Simulation summary

With r²SCAN, we obtain for an O atom (bonded to 1 In and 2 Ga; 3.88 Å from the defect) at interstitial H (charge -1; as a hydroxyl; nearest metals In at 2.6 Å, In at 2.7 Å, In at 2.9 Å, Ga at 3.1 Å and In at 3.3 Å) in InGaZnO4 (amorphous, low density, 5.53 g/cm³) (remark: not checked against measurements; a learned potential made the glass; metals trap two of the electrons, and in HSE06 such forms are almost never as stable as charge +1; without the cell's charged background, about 0.2 eV higher per unit of positive charge; with the core hole its sign may differ) an initial-state O 1s binding-energy shift (relative to its element's mean in the defect-free film) of 0.07 eV and an initial-state O 1s binding-energy shift (relative to the same atom without the defect) of -0.02 eV.